Calculated properties

CdPbSSe (R3m) | GGA-PBE | harmonic mean of the directional hole effective masses 0.478 m_e
Pt4BC (I4/mmm) | GGA-PBEsol | mean atomic volume 12.7 A^3/atom
Ge2CO2 (I-4m2), under biaxial strain of +1% in the (001) plane | PBE+D3(BJ) (remark: without LO-TO splitting) | highest phonon wavenumber at q = 0 (without LO–TO splitting) 760 cm-1
Ni2PdPtGe4 (Pm) | SevenNet-l3i5 (machine-learned potential) (remark: without LO-TO splitting) | highest phonon wavenumber at q = 0 (without LO–TO splitting) 238 cm-1
Pt3Fe2 (R-3m), ferromagnetic (11-20) planes stacked antiferromagnetically | GGA-PBEsol | near-Fermi-level density of states (DOS, window half-width ≈ 0.4 eV) 1.113 states/eV per atom | largest single-site spin moment (m_max) 2.659 μ_B
PdIr6Fe (P4/mmm) | MACE-MPA-0 (machine-learned potential) (remark: without LO-TO splitting) | highest phonon wavenumber at q = 0 (without LO–TO splitting) 198 cm-1
PtCu3Al4 (P4/mmm), +3% biaxial strain in the (001) plane | GGA-PBEsol | mean atomic volume 13.8 A^3/atom
NbTiN2 (P4/mmm) | GGA-PBEsol | mean atomic volume 9.9 A^3/atom
ordered Mg0.75Cd0.25O (Pm-3m), under biaxial strain of +1% in the (001) plane | PET-OMAD-S (machine-learned potential) | total energy per atom referenced to zero strain 1.691 meV atom⁻¹ | half-trace of the in-plane stress tensor (compression negative) 2.511 GPa
InGa2As3 (Imm2), -0.5% biaxial strain in the (010) plane | GGA-PBEsol | distance from arsenic to the furthest atom in its first coordination sphere 2.629 Å | out-of-plane strain normal to (010) 0.302 %
Sn2CdGeO4 (Cm) | rev-vdW-DF2 | harmonic mean of the directional hole effective masses 1.647 m_e
MoNbTiSi6 (P2) | r²SCAN (remark: doubtful: it includes the strain energy of another functional's geometry) | formation energy from the elements -0.50 eV/atom
Mn4SrBa3O12 (P-3m1) | PBEsol+U (remark: not the ground state) | magnetic moment per atom 0.60 μB per atom
ordered Y5Ge1.5Si1.5 (P-62m), uniaxial strain ε = -1.5% along [0001] | PET-OMAD-S (machine-learned potential) | mean atomic volume 23.8 A^3/atom
Al6WNb (P4/mmm), under 12 GPa | WC | near-Fermi-level density of states (DOS, window half-width ≈ 0.2 eV) 0.421 states/eV per atom
ZnCdMgTe3 (P3m1) | SevenNet-l3i5 (machine-learned potential) | Hill shear modulus 13.88 GPa | Young's modulus E in the Hill approximation 36.93 GPa | c11 58.11 GPa | c12 26.77 GPa | c13 22.94 GPa | c33 64.86 GPa